{"compound": "HfTiGe2Si2", "space_group": "C2", "method": "GGA-PBE", "density of states within about 0.4 eV of the Fermi energy [states/eV per atom]": 0.355}
{"compound": "monoclinic Ca3Ga8 intermetallic", "space_group": "C2/m", "system": "Pb atom occupying a Ga lattice site (site 2 of 4), sublattice concentration 1/24", "method": "r²SCAN", "density of states within about 0.4 eV of the Fermi energy [states/eV per atom]": 0.281}